1. amorphous In-Zn oxide (In:Zn = 1:2), O atom (of a hydroxyl; neighbours Zn at 2.00 Å (which has 4 O), In at 2.17 Å (6 O), In at 2.24 Å (6 O); H at 1.020 Å; 1.02 Å from the defect) at interstitial H (charge +1; as a hydroxyl; nearest metals Zn at 2.3 Å, Zn at 2.4 Å, In at 2.4 Å, Zn at 2.4 Å and In at 2.8 Å): LAK ΔSCF on r2SCAN geometries (remark: a learned potential made the glass; without the cell's charged background, about 0.2 eV higher per unit of positive charge) O 1s XPS binding energy shift vs. the mean over O atoms in the defect-free film 1.35 eV
2. amorphous In-Ga-Zn oxide (In:Ga:Zn = 5:1:6), Ga atom (neighbours O at 1.81, 1.85, 1.93, 1.95 and 2.09 Å; nearest metal In at 3.02 Å), defect-free, quenched sample 4: DFT-r2SCAN (remark: not checked against measurements; a learned potential made the glass) ΔEB(Ga 1s, initial state) with respect to the pristine-film Ga average -0.20 eV
3. bare TiN(100) vs. amorphous SiO2 (4.1 OH nm⁻²), initial uptake of tricarbonyl(1,3-cyclohexadiene)ruthenium after the inhibitor acetic acid (100 Pa; a layer with a one-molecule gap in each cell wherever it stays), precursor pressure at the surface 10 Pa: transition-state theory on optB88-vdW//r2SCAN+rVV10 (no better than guessing on published processes) (remark: r2SCAN+rVV10 missed its lab check on sticking probabilities; first steps on ideal surfaces, not a film's selectivity; one patch of a glass that a learned potential made; the limits are for a further step that takes 1 s or no time; the slab has a lower form; this approach missed its lab check on selectivity; uptake on TiN(100) is rough) lower bound of log10 of the TiN(100)-to-SiO2 uptake-rate ratio at 150 °C -1.9, upper estimate of the log10 relative uptake rate, TiN (100) versus SiO2, at 150 °C 12.3
4. bare W(110), Cl atom (bonded to 3 W of the surface; one of 4 alike) of the adsorbed product of the step MoCl3* → MoCl2* + Cl* (earlier: MoCl5 dissociates at its bond to Cl, then the fragment gives Cl to the face), coverage 0.88 per nm²: r2SCAN+rVV10 (remark: one Cl had left the Mo atom beforehand, which the equation doesn't show; the product may have lower forms) shortest Cl–W bond length to the surface 2.52 Å, longest Cl–W(surf) bond length 2.60 Å, height z (z = 0 at the top heavy atom of the adsorbate-free surface) 2.0 Å
5. amorphous Al2O3 with 7.2 F per nm², with adsorbed CO, molecular adsorption, coverage 0.90 nm⁻²: RPBE-D3//r2SCAN+rVV10 (remark: not checked against measurements; one small patch, and a learned potential made the glass; the surface is metastable, as it has a lower form) E_slab+ads − E_slab − E_ads,free -0.52 eV
6. gaseous Ir(PF3)2⁺, singlet, cation of: bis(trifluorophosphine)iridium: ωB97X-D3(BJ) central atom–ligand distance d(Ir–P) 2.115 Å, P-Ir-P bond angle 90 deg
7. free pair of neutral gallium and technetium atoms, lowest electronic state found, positive when Tc carries the partial positive charge: scalar-relativistic r2SCAN electric dipole moment at an internuclear distance of 0.3 Å -1.06 D, electric dipole moment at an internuclear distance of 0.35 Å -2.23 D, electric dipole moment at an internuclear distance of 0.4 Å 0.05 D, electric dipole moment at an internuclear distance of 0.45 Å 0.19 D, electric dipole moment at an internuclear distance of 0.5 Å 6.25 D, electric dipole moment at an internuclear distance of 0.6 Å 4.30 D
8. the sublimation Be(BH4)2(s) → Be(BH4)2(g), chain structure, space group I41cd, 8 formula units per primitive cell: PBE0-D4//rev-vdW-DF2 (remark: the same calculation in rev-vdW-DF2 missed its lab check on differences between like compounds) static sublimation energy without vibrational contributions 82.2 kJ mol⁻¹, subl. enthalpy (298 K) 75.9 kJ mol⁻¹, D4 dispersion correction to the static sublimation energy 33.6 kJ mol⁻¹
9. SF4 adsorbed on Si0.5Ge0.5(100)-(2×1), with one H on each dimer atom, coverage 0.82 per nm², intact: r2SCAN+rVV10 (remark: one random arrangement of the alloy; at best metastable, as a reacted form is lower in r2SCAN+rVV10) min. nonbonded d(S···H), S in adsorbate, H in surface 2.70 Å, maximum adsorption-induced S–F bond length change 0.031 Å
10. elementary step cyclo[CCCHCHCH]* ⟶ CCHCHCHC* on the Al-terminated (110) facet of Al3Ta: RPBE//rev-vdW-DF2 (remark: not checked against measurements) reaction energy with each species adsorbed separately 0.31 eV
11. a free-standing (001) film of 6 cation layers cut from monoclinic (P21/c) ZrO2, with 2 HCl taken up on each face per 27 Å² cell: one-shot HSE06 on r2SCAN+rVV10 orbitals and geometries (remark: not checked against measurements; sensitive to the arrangement of H; the k-mesh can miss a band edge) ionisation potential averaged over the two faces 8.80 eV, Eea averaged over the two sides 4.27 eV, calculated Eg (counting any surface states) 4.5 eV
12. bare, unpassivated NiSi(010) (space group No. 62, Pnma setting, b shortest), surface Si atom (bonded to 4 Ni and Si, and to Se of the adsorbate; 0.1 Å above the adsorbate-free surface's top heavy atom) beside reacted H2Se (split into Se (on Ni and Si) and 2 × H (on Si)), coverage = 0.89/nm2: r2SCAN on r2SCAN+rVV10 geometries (remark: the thin slab distorts; the surface is metastable, as it has a lower form; other products may be lower) net Bader charge of the silicon atom in the ground state 0.66 e, atoms-in-molecules (AIM) charge on Si with the core vacancy present and its charge counted -0.27 e
13. a-WO3 with 4.1 OH/nm² (W native oxide model), (benzene)(1,3-cyclohexadiene)ruthenium adsorbed, cell footprint 1.46 nm², gas pressure set to 10 Pa: transition-state theory on r2SCAN+rVV10 (remark: not checked against measurements; one patch of a glass that a learned potential made) lg θeq for molecular adsorption at 250 °C, with no reactions considered -5.7
14. pristine (111) facet of Pt, ordered monolayer of the thiol C12H10S (R-SH → RS* + ½ H2, R = biphenyl-4-yl), grafting density 5 molecules/nm², 2 per simulation cell: rev-vdW-DF2 (remark: this kind of calculation missed its lab check) coating thickness t (highest atom of the surface before coating to highest atom of the monolayer, H ignored) 10.2 Å
15. amorphous In-Ga-Zn oxide (In:Ga:Zn = 1:3:6), In atom (bonded to 5 O; to 6 O without the defect; 2.12 Å from the defect) at an O vacancy (charge +2; the missing O was bonded to 1 In and 2 Zn; nearest metals In at 2.1 Å, Zn at 2.3 Å, Zn at 3.0 Å, Ga at 3.3 Å and Zn at 3.4 Å): HSE06 on r2SCAN geometries (remark: such values missed their lab check, which had only other elements; a learned potential made the glass) ¹¹⁵In NMR quadrupolar coupling parameter C_Q -380 MHz
16. adsorbed CH3C on the Si termination of C49-TiSi2(021) (indexed with a < c < b): rev-vdW-DF2 shortest interfacial C–Si bond, adsorbate C to surface Si 1.85 Å, shortest interfacial C–Ti bond, adsorbate C to surface Ti 2.43 Å, intra-adsorbate C–C bond length 1.55 Å, carbon–hydrogen bond length in the adsorbate 1.10 Å
17. amorphous Ga-Zn oxide (Ga:Zn = 1:1), Zn atom (neighbours O at 1.90, 1.92 and 2.00 Å; nearest metal Ga at 2.63 Å; 4.88 Å from the defect) at an O vacancy holding one H (charge 0; as H on metal; the missing O was bonded to 1 Ga and 2 Zn; nearest metals Zn at 1.5 Å, Zn at 2.1 Å, Ga at 2.7 Å, Ga at 3.0 Å and Ga at 3.4 Å): DFT-r2SCAN (remark: a learned potential made the glass; this form is never the stable one in HSE06) integrated s spin density within the atom's PAW sphere 0.038 electrons, p contribution to the atom's net spin in its projector augmented-wave (PAW) sphere 0.052 electrons, l = 2 spin population in the atom's PAW augmentation sphere 0.023 electrons
18. layered Ruddlesden-Popper perovskite Ba2TiO4, stress-free, space group Cmcm, the ideal Ruddlesden-Popper cell's axes a ≤ b: DFT-PBEsol (remark: the same calculation in PBEsol on the r2SCAN+rVV10 structure missed its lab check; functionals give different space groups) aa component of the electronic dielectric tensor 5.27, high-frequency dielectric constant along b 5.27, cc component of the high-frequency dielectric tensor ε∞ 5.03
19. breakdown of COH already adsorbed on Co/Si-terminated CoSi2(110) into OH* and adsorbed C: RPBE//rev-vdW-DF2 (remark: the surface itself rearranges) activation barrier relative to the adsorbed reactant 1.29 eV
20. the aqueous cleavage of the Si-Si bond of Si(SiH3)F2-SiH3 (a cluster model of silicon) by HF, 1 further explicit water, etchant at 1 mol/L, direct path with no adduct: PBE0-D3(BJ)/SMD//B3LYP-D4 (remark: this method missed its lab check) Gibbs free energy of association of the separated reactants into the reactant complex at 25 °C 25.5 kJ mol⁻¹, Gibbs free energy of the transition state (Si–F formation, Si–Si cleavage and 2 H transfers) relative to the separated reactants at 25 °C 117.9 kJ mol⁻¹, ΔG(separated reactants → product complex) at 25 °C -77.7 kJ mol⁻¹
21. gaseous VCl3Br: ωB97M-V//PBE0-D3(BJ) electronic ground-state spin multiplicity 2
22. β-Si3N4(0001) surface terminated with 6.0 NH2 and 6.0 NH per nm², band of the rock of CH3 bonded to C (mixed with the C-C stretch of CH2 bonded to C and Si; C-C stretch of CH3 bonded to C; the lower in wavenumber of 2 such; one mode per cell) at the reacting site after the step N-H* + Si(nPr)Cl3 → N-Si(nPr)Cl2* + HCl, supercell cross-section 1.5 nm²: DFT-PBEsol (remark: not checked against measurements; the product may have lower forms; rough, from few k-points) total in-plane IR intensity per cell (both components added) 0.8 km/mol
23. the reactant complex of the gas-phase reaction MoH2Cp2 + Si(NH2)3 → MoHCp2 + SiH(NH2)3, doublet; second reactant: a molecular model of a K centre, which is a threefold Si with an unpaired electron; surface modeled: silicon nitride: r2SCAN-D4//ωB97X-D3(BJ) (remark: not checked against measurements) enthalpy minus the summed enthalpies of the isolated reactants, all at 298 K -98.7 kJ mol⁻¹
24. Mo(110)-(2×1)-O (θ = 1/2, 3-fold hollow sites), Si atom (in C3H9Si; bonded to 3 C, and to O of the surface) of reacted SiMe3(OMe) (split into C3H9Si (on O) and CH3O (on Mo)), coverage = 0.89/nm2: r2SCAN ΔSCF on r2SCAN+rVV10 geometries (remark: not checked against measurements; other products may be lower) core-level Si 2p3/2 binding-energy shift (relative to Si bonded to O and 3 C in gaseous SiMe3(OMe), after adding the adsorbate-free surface's work function) -0.13 eV, initial-state part of the Si 2p3/2 shift (relative to Si bonded to O and 3 C in gaseous SiMe3(OMe), after adding the adsorbate-free surface's work function) 1.70 eV, final-state (screening) part of the Si 2p3/2 shift (relative to Si bonded to O and 3 C in gaseous SiMe3(OMe), after adding the adsorbate-free surface's work function) -1.83 eV
25. Cl-covered NiAl(110) at a coverage of 8.7 Cl atoms/nm², starting from the clean surface, 0.92 nm^2 surface supercell: r2SCAN+rVV10 mean Bader charge (added Cl bonded to 2 Al and 1 Ni) -0.76 e, mean Cl-Ni bond length (added Cl bonded to 2 Al and 1 Ni) 2.340 Å, mean Cl-Al bond length (added Cl bonded to 2 Al and 1 Ni) 2.482 Å
26. SiF2 adsorbate on PtSi(011) with Si termination, indexed with axes b < a < c: RPBE//rev-vdW-DF2 (remark: the same calculation in rev-vdW-DF2 missed its lab check) chemisorption or physisorption energy (negative if bound) -1.45 eV, reaction energy to form it from the gases HF, SiH4 and H2 -2.34 eV
27. gas-phase dissociative electron attachment e⁻ + PdMe2 → PdMe + CH3⁻: B2GP-PLYP-D3(BJ)//ωB97X-D3(BJ) (remark: not checked against measurements) thermochemical threshold at 0 K 2.31 eV
28. am-In2O3, In atom (with a share of the trapped electrons; neighbours O at 2.18, 2.20, 2.25 and 2.29 Å; nearest metal In at 2.93 Å; 4.2 Å from the defect) at interstitial H (charge -1; as a hydroxyl; nearest metals In at 2.6 Å, In at 2.7 Å, In at 3.0 Å, In at 3.2 Å and In at 3.2 Å): DFT-r2SCAN (remark: a learned potential made the glass; it may ionize in a larger cell; metals trap two of the electrons, and in HSE06 such forms are almost never as stable as charge +1; includes a lasting rearrangement of the glass) change in s-orbital occupation in the atomic sphere relative to the same atom in the defect-free structure 0.10
29. 4H-SiC, point defect F(C), 4H polytype, charge +2, spin 1/2, on the quasi-cubic site of C, about Cs symmetry, nucleus: Si with 4 C at 1.87 to 1.91 Å, 2.88 Å from the atom with the most spin, mean of 2 alike: DFT-HSE06 (remark: this charge is never the stable one) ∫(ρ↑ − ρ↓) dV over the atom's Voronoi cell 0.016 electrons, PAW-sphere s spin population of the atom 0.003 electrons, l = 1 component of the spin population in the atom's PAW sphere 0.003 electrons, d contribution to the site's PAW-sphere spin magnetisation 0.003 electrons
30. H2O adsorbed on fluorinated monoclinic HfO2(001), with 7.6 bridging F per nm², coverage 0.95 per nm², intact: RPBE-D3//r2SCAN+rVV10 (remark: not checked against measurements; one of several forms of this termination; the surface is metastable, as it has a lower form) E_slab+ads − E_slab − E_ads,free -1.02 eV
31. Pd3 cluster adsorbed on monolayer MoS2, no reaction with the surface: r2SCAN+rVV10 (remark: this method missed its lab check) energy of the heaped or upright form less the flat-lying form 1.46 eV
32. amorphous InGaZnO4 of low density (5.53 g/cm³), O atom (neighbours Zn at 1.96 Å (which has 4 O), In at 2.08 Å (4 O), In at 2.13 Å (5 O), In at 2.46 Å (5 O); 2.51 Å from the defect) at an O vacancy (charge +2; the missing O was bonded to 1 In, 1 Ga and 1 Zn; nearest metals Ga at 2.0 Å, Zn at 2.1 Å, In at 2.3 Å, Ga at 2.6 Å and Ga at 3.3 Å): LAK ΔSCF on r2SCAN geometries (remark: not checked against measurements; a learned potential made the glass; includes a lasting rearrangement of the glass; without the cell's charged background, about 0.2 eV higher per unit of positive charge) O 1s XPS binding energy shift vs. the mean over O atoms in the defect-free film 0.57 eV